Calculated properties

[transition-state theory on r2SCAN+rVV10] methylated amorphous SiO2 with 2.8 Si-CH3/nm² and 1.4 OH/nm² (model of SiOCH), RuO4 adsorbed on a full inhibitor layer of HCOOH (bound by HCOOH + OH* → CHO2* + H2O; 1.4 per nm²), lateral cell area: 1.45 nm² (remark: not checked against measurements; one patch of a glass that a learned potential made; the slab may have a lower form; with estimated vibrations): kB T² d ln k_des/dT for molecular desorption at 250 °C = 0.44 eV, log10(ν_des / s⁻¹) for desorption of the intact molecule at 250 °C = 15.4, log10(k_des/s⁻¹) for molecular desorption at 150 °C = 10.1, log10(k_des/s⁻¹) for molecular desorption at 250 °C = 11.1, log10(k_des/s⁻¹) for molecular desorption at 350 °C = 11.8